1. Cu2FeOCl2 in Cmc21: r2SCAN+U largest spin magnetic moment in an atom-centered sphere 3.17 Bohr magnetons, avg. spin splitting (VBM − 1 eV to VBM) 0.019 eV, avg. spin splitting (CBM to CBM + 1 eV) 0.058 eV, E(best non-AM order) − E(best AM order) -0.1 meV per magnetic atom
2. orthorhombic La2Co2GaC in Immm: r2SCAN largest spin magnetic moment in an atom-centered sphere 0.74 Bohr magnetons
3. MnInTiSe3 in P21/m: r2SCAN largest spin magnetic moment in an atom-centered sphere 3.95 Bohr magnetons
4. monoclinic SrCrF5 in C2/c: r2SCAN+U largest spin magnetic moment in an atom-centered sphere 2.37 Bohr magnetons, avg. spin splitting (VBM − 1 eV to VBM) 0.010 eV, avg. spin splitting (CBM to CBM + 1 eV) 0.002 eV, E(best non-AM order) − E(best AM order) 0.0 meV per magnetic atom